Simulation summary

formula  case  theory  remark  result
Ca-substituted wurtzite ZnO (25% cation-site substitution)  (0001) film, biaxial strain ε = -3%, one Zn$_{36}$Ca$_{12}$O$_{48}$ quasirandom cell, no domain walls  r2SCAN+rVV10  -  clamped-ion piezoelectric constant e33 -0.63 C/m2; e33, ionic part 1.89 C/m2; clamped-ion elastic stiffness C33 287 GPa
N$_2$O on CH$_3$-terminated Si(111), all top-layer Si dangling bonds capped by CH$_3$  coverage 0.87 per nm², reacted: CH3N2O (with CH3 from the surface, on Si)  ωB97M-V//r2SCAN+rVV10  not checked against measurements; other products may be lower  reactive adsorption energy from the gas (negative if exothermic) -0.59 eV
H_i near the SiO$_2$/4H-SiC interface on the polar c-plane faces  1.2 Å into the amorphous SiO2 from interface 1, the Si face, (0001), of 4H-SiC against SiO2, bonded to 1 C at charge +2, bonded to 1 Si at charge -1, Fermi level at the VBM of 4H-SiC, against H2 molecules  HISS  one site in one model; includes a wider rearrangement of the stack; not checked against measurements  formation energy, charge state +2 -2.63 eV; formation energy, charge state -1 2.55 eV
gaseous Ir(N2)⁻  singlet, anion of: (dinitrogen)iridium  ωB97X-D3(BJ)  a ground state's spin is unsure  Ir partial atomic charge (Hirshfeld) -0.68 e; Hirshfeld charge on the dinitrogen ligand -0.32 e